Q: What does PBEsol give for As substituting for Si at the Σ13 (510)[001] symmetric tilt grain boundary in diamond-cubic Si (charge 0, one solute atom per 1.51 nm²) (remark: not checked against measurements; a carrier is delocalized, so it depends on the cell's size)?
A: The solute segregation energy to the lowest-energy site from a substitutional site in bulk Si (negative if bound) is -0.23 eV.